When Cu2ZnTiS2Se2 (space group P1) is calculated with r2SCAN (remark: doubtful), the harmonic mean of the directional hole effective masses is 0.798 m₀.

When Ni3Ti-type TiPt₃ (-1% biaxial strain parallel to (0001)) is calculated with r2SCAN, the unit-cell edge length a is 5.500 Å, the c is 9.120 Å, the calculated density is 17.60 g/cm³, the mean nearest-neighbour distance is 2.749 Å, the min. Pt–1NN distance is 2.746 Å and the longest Pt–X distance (X = first-shell neighbor) is 2.780 Å. Measurements on unstrained TiPt3 (D0_24, P63/mmc) find a = 5.52, c = 9.019 Å.

We ran TPSS on Ta2Co2Al (space group P4/mbm) (+3% biaxial strain in the (001) plane) (remark: doubtful: the k-mesh, or the interpolation on it, may be too coarse) and found that its average DOS within approximately ±0.2 eV of the Fermi level is 0.712 states/eV per atom.

We ran MACE-MPA-0 (machine-learned potential) on TiVO₄ (space group I4̄m2) and found that its lowest optical-branch frequency at the BZ center (negative for an imaginary mode) is 26.83 cm^-1.

We ran WC on Pd₂AuIn (space group P4/mmm) and found that its average DOS within approximately ±0.2 eV of the Fermi level is 0.178 states/eV per atom, its average electron speed at the Fermi level is 6.119 10⁵ m/s, its polycrystalline shear modulus in the Voigt-Reuss-Hill approximation is 59.93 GPa, its E_Hill is 160.3 GPa, its elastic stiffness constant C11 is 221.9 GPa and its elastic stiffness constant C12 is 123.8 GPa.

We ran HSE06 on NaCuBi2O2Se2 (space group P-4m2) and found that its CBM effective mass is 0.29 m₀.

When BaHfPb₂O₆ (space group F4̄3m) is calculated with HSE06, the calculated density is 9.360 g/cm³, the mean nearest-neighbour distance is 2.242 Å, the unit-cell edge length a is 8.370 Å and the average nearest-neighbor distance at the 12-coordinate Ba site is 2.959 Å.

When C16H12Se2 (space group P21/c) is calculated with rVV10, the theoretical direct band gap is 1.452 eV.

When Hf₄WN₄ (space group I4/m) (under biaxial strain of +3.6% in the (100) plane, other dimensions fixed) is calculated with LDA, the average DOS within approximately ±0.2 eV of the Fermi level is 0.224 states/eV per atom.

When RbGaAsH (space group P6₃mc) (same cell size and shape as RbAlAsH) is calculated with HSE06, the mean nearest-neighbour distance is 2.130 Å and the average Ga-site bond length (first coordination sphere) is 1.641 Å.

We ran r²SCAN+D3(BJ) on Pb₄H₆Cl₁₀Si₄ (space group P1̄) (-3.6% uniaxial deformation along [100]) and found that its CBM effective mass is 1.02 m₀.

When CaSe₂ (space group C2/c) is calculated with HSE06, the theoretical electronic band gap is 1.4 eV.

We ran r²SCAN+D3(BJ) on Hf3S3Se2Te (space group Cm) (remark: doubtful: the gap is so narrow that the bands may be inverted) and found that its CBM effective mass is 1.07 m₀.

We ran MACE-MPA-0 (machine-learned potential) on In₂Zr₂Se₃S₃ (space group Pm) and found that its bulk elastic modulus is 28 GPa.

When HfTiTl₄Al₆ (space group I4̄2m) is calculated with PET-MAD-S 1.6 (machine-learned potential), the lowest optical-branch frequency at the BZ center (negative for an imaginary mode) is 48.96 cm^-1.

When C₂₂H₁₀Cl₄N₂ (space group P1̄) (under 3 GPa pressure) is calculated with HSE06+D3, the unit-cell edge length a is 6.820 Å, the lattice parameter b is 8.280 Å, the c is 8.436 Å, the calculated density is 1.824 g/cm³, the mean nearest-neighbour distance is 1.233 Å and the min. C–1NN distance is 1.080 Å.